Simulation summary

compound	space group	case	theory	remark	substitution energy [eV]
L21 Co2FeSi	-	antimony substitutional on silicon, 1 in 8	optPBE-vdW	-	2.07
Ca2SCl2	R-3m	O substituting for S, 1 in 7	r2SCAN+D4	doubtful: it includes the strain energy of another functional's geometry	-0.41
C54 TiSi2	-	lead substitutional on titanium, 1 in 12	DFT (PBEsol)	-	5.81
Zr3Nb2Sn3	P63/mcm, no. 193	indium substitutional on tin, 1 in 12	PET-OMat-S (machine-learned potential)	-	0.62
MgRh2BiO6	R3, no. 146	carbon substitutional on oxygen (3-fold site), 1 in 24	r2SCAN+rVV10	-	4.57
Mg6CdZnO8	Cmmm, no. 65	calcium substitutional on magnesium (site 2 of 2), 1 in 12	PET-OMat-S (machine-learned potential)	-	0.13
Ga2S2Te	-	iodine substitutional on tellurium in a sheet, 1 in 12	PET-OMat-S (machine-learned potential)	-	-0.33
InGa3P3Sb	Pm, no. 6	lead substitutional on indium, 1 in 4	DFT (r2SCAN)	doubtful	1.58
Ag2AsS3	Cm, no. 8	chlorine substitutional on sulfur (next to 2 Ag and 2 As), 1 in 15	vdW-DF-cx	doubtful: it includes the strain energy of another functional's geometry	-0.68
Nb2CuAl3	R-3m	Pb substituting for Al, 1 in 12	r2SCAN+SOC	doubtful	2.72
Sc4Ir7Ge6	Im-3m, no. 229	zinc substitutional on germanium, 1 in 12	vdW-DF-cx	doubtful: it includes the strain energy of another functional's geometry	0.93
Mg5Ag5Zn2	C2/m, no. 12	tin substitutional on zinc, 1 in 6	DFT (PBEsol)	-	-0.21
HfTi3C2As2	P3m1, no. 156	tantalum substitutional on titanium (site 1 of 3), 1 in 12	SOGGA11	-	0.15
MgZn2S2Te	Imm2, no. 44	calcium substitutional on magnesium, 1 in 5	MACE-MPA-0 (machine-learned potential)	-	-0.73
Ti3Mo2Ni	P4/mmm	Hf substituting for Mo, 1 in 8	PET-OMat-S (machine-learned potential)	-	0.45
InGa5PAs5	P2, no. 3	cadmium substitutional on gallium (site 2 of 3), 1 in 10	DFT-LDA	doubtful: it includes the strain energy of another functional's geometry	1.05
LaPdPb	P31m, no. 157	tin substitutional on lead, 1 in 9	DFT (PBEsol)	-	-0.56
LuPdAs	P31m, no. 157	gold substitutional on palladium, 1 in 9	TM	doubtful: it includes the strain energy of another functional's geometry	1.16
Cr5Pt3	Cmmm	Fe substituting for Pt (next to 8 Cr and 4 Pt), 1 in 12	PET-OMat-S (machine-learned potential)	-	0.57
La2Cu4Ge3As	P4mm	Si substituting for Ge (site 1 of 3), 1 in 9	r2SCAN+SOC	doubtful: it includes the strain energy of another functional's geometry	-0.07
Sn3O4	P21/c	Si substituting for Sn (3-fold site), 1 in 12	DFT (r2SCAN)	doubtful: it includes the strain energy of another functional's geometry	-0.58
PdAl	P213	Pt substituting for Pd, 1 in 16	r2SCAN+rVV10	-	-0.43
V5As3	C2/c, no. 15	phosphorus substitutional on arsenic (next to 2 As and 8 V), 1 in 12	SevenNet-0 (machine-learned potential)	-	-1.11
TiCu2Al	P63/mmc, no. 194	platinum substitutional on copper, 1 in 16	MS-PBEl	doubtful: it includes the strain energy of another functional's geometry	-1.64